Computed values

Q: What does r2SCAN meta-GGA give for V migration by the vacancy mechanism in OsAl (space group Pm-3m) (starting from V on Os's site and a vacancy of Os, whose lowest pair has V moved to Al's site) (remark: not checked against measurements; the host rearranges differently round the pair and the lone vacancy)?
A: The solute–vacancy binding energy (positive = attractive) is 0.75 eV.

Q: What does RPBE//rev-vdW-DF2 give for the reaction AlCl* → Al* + Cl* on Al/Cu-terminated θ-CuAl2(101) (remark: this method puts whole depositions too far uphill)?
A: The reaction energy relative to isolated adsorbed species, without coadsorbate interactions is 0.17 eV.

Q: What does RPBE//r2SCAN+rVV10 give for the reaction Ga(C2H5)3(g) → Ga(C2H5)2* + C2H5* (dissociative adsorption; Ga(C2H5)2 goes to the N atom and C2H5 to the In atom) at two top atoms that face each other across a trough (bare In and bare N) on adsorbate-free InN(10-10) (lateral cell area of 1.61 nm²) (remark: r2SCAN+rVV10 missed its lab check on barriers)?
A: The Ea (relative to the adsorbed state) is 0.05 eV, the ΔE‡ measured from the infinitely separated reactants is -0.33 eV and the reverse barrier height Eb,rev is 0.43 eV.

Q: What does PBE0-D3(BJ) on r2SCAN+rVV10 geometries give for the reaction Si-O + NH3 → Si-NH2 + H-O of one molecule with one Si-O bond in Si30B8O72 model of borosilicate glass with four B for every 15 Si (site selected as typical, Si–O distance 1.61 Å, first shell of 4 O for the attacked Si and 2 Si for the leaving O, Si–O–Si = 148°) (remark: the glass is a bond-switching model)?
A: The calculated Eg (Γ point, unreacted cell without the molecule) is 8.24 eV, the calculated Eg (supercell, Γ, pre-reaction complex) is 6.56 eV, the calculated Eg (Γ point, TS) is 7.11 eV and the calculated supercell band gap at Γ in the product state is 7.44 eV.